SrTa2O6 in P-31m was studied in DFT-PBEsol, where its shear modulus (VRH average) equals 45.50 GPa, its Young's modulus (Voigt–Reuss–Hill average) equals 118.9 GPa, its single-crystal elastic constant C11 equals 243.3 GPa, its single-crystal elastic constant C12 equals 126.8 GPa and its single-crystal elastic constant C13 equals 55.46 GPa.